Simulation summary

crystal & case & method & WBI_min(Ti–Cl) & Ti–Cl Wiberg bond index (highest value) & WBI for the Ti–O_water bond \\
\hline
[TiCl4(H2O)2] in aqueous solution & octahedral coordination, spin singlet & ωB97M-V/SMD//B3LYP-D4 with no outer waters & 0.83 & 1.01 & 0.30 \\